DFT results

crystal	space group	functional	enthalpy of formation [eV atom⁻¹]
rhombohedral V7RhAg8F48	R-3, No. 148	r²SCANh	-2.45
cubic Al6Mg4O13	I-43m, No. 217	DFT (r2SCAN)	-3.11
Nb2CS MAX phase	P63/mmc	r²SCAN+rVV10	-0.97
rhombohedral InHgPSe	R3m, No. 160	r²SCAN+rVV10	-0.31